Calculations on yttrium at a substitutional site (YSi) in Si (charge state +1, Y relaxed off-center) with DFT-HSE06 (remark: rough, as its electronic state depends on the k-points) yield a d(Y–Si) for the 2 closest Si neighboring Y or its starting site of 2.69 angstrom, a spring constant for stretching between yttrium and each of the 2 closest silicon atoms adjacent to it or to its initial position of 6.1 eV/Å², an yttrium–silicon separation for the 3rd to 4th closest Si atoms in the combined coordination environment of Y and its starting site of 2.85 angstrom and a radial force constant for the 3rd to 4th shortest Y–Si contacts (counting Si atoms neighbouring Y or its unrelaxed site) of 4.8 eV/Å².